{"compound": "interstitial O near SiO₂ on Si-strained Si₀.₅Ge₀.₅(001)", "system": "0.1-Å depth in Si₀.₅Ge₀.₅ relative to interface 1, 2 Si first neighbours at q = 0 versus 2 at q = -2", "method": "DFT-HSE06", "remark": "one site in one model; a metastable level; its rebonding leaves an atom further out short of a bond; this method missed its lab check", "vertical trap level above EV of Si₀.₅Ge₀.₅, charge state -1 → -2 [eV]": 0.72, "E(q = -2, geometry of q = -1) − E(q = -2, relaxed geometry) [eV]": 0.30, "mass-weighted displacement ΔQ between charge states -1 and -2 [amu^½ Å]": 2.9}